compound; space group; theory; result; expt.
orthorhombic LaH2At; Pmmn; r2SCAN; conduction-band effective mass 0.59 m_e; -
rhombohedral ordered KHg0.5Cd0.5Br3; R3; r2SCAN+rVV10; "average partial charge on potassium by Bader partitioning 0.87 e; average partial charge on mercury by Bader partitioning 0.79 e; average partial charge on cadmium by Bader partitioning 1.08 e; average partial charge on bromine by Bader partitioning -0.60 e"; -
tetragonal CuN3; I41/amd; HSE06; theoretical energy band gap 2.04 eV; CuN3 (I41/a): band gap = 4.17 eV
monoclinic CaV4O8; Cm; r2SCAN+U; separation of the two highest valence bands in the VBM spin channel 0.18 eV; -